First-principles data

With rev-vdW-DF2, we obtain for Al(CH3)ClI_ads → Al(CH3)I_ads + Cl_ads on aluminum-terminated Al3Ti(110) an aluminum-chlorine distance in the activated complex (bond being broken) of 3.37 Å, a ν‡ (magnitude of the imaginary frequency, fixed slab) of 59 cm⁻¹, a net Bader charge of the adsorbate at the transition state of -1.27 e and an E_ZPE(TS) − E_ZPE(IS) of -0.01 eV.

With rev-vdW-DF2, we obtain for AlHCl2* dissociation to AlHCl* + Cl* on the Al3Sc(111) surface exposing both Al and Sc an aluminum-chlorine distance in the activated complex (bond being broken) of 2.39 Å, a ν‡ (magnitude of the imaginary frequency, fixed slab) of 2 cm⁻¹, a net Bader charge of the adsorbate at the transition state of -0.90 e and an E_ZPE(TS) − E_ZPE(IS) of -0.02 eV.

With rev-vdW-DF2, we obtain for Al(CH3)Cl2_ads → Al(CH3)Cl_ads + Cl_ads on aluminum-terminated RuAl(100) an aluminum-chlorine distance in the activated complex (bond being broken) of 3.89 Å, a ν‡ (magnitude of the imaginary frequency, fixed slab) of 14 cm⁻¹, a net Bader charge of the adsorbate at the transition state of -0.50 e and an E_ZPE(TS) − E_ZPE(IS) of -0.02 eV.

Calculations on the reaction Al(N(CH3)2)Cl2* → Al(N(CH3)2)Cl* + Cl* on Al/Rh-terminated RhAl(110) with rev-vdW-DF2 yield an aluminum-chlorine distance in the activated complex (bond being broken) of 2.74 Å, a ν‡ (magnitude of the imaginary frequency, fixed slab) of 77 cm⁻¹, a net Bader charge of the adsorbate at the transition state of -0.26 e and an E_ZPE(TS) − E_ZPE(IS) of -0.02 eV.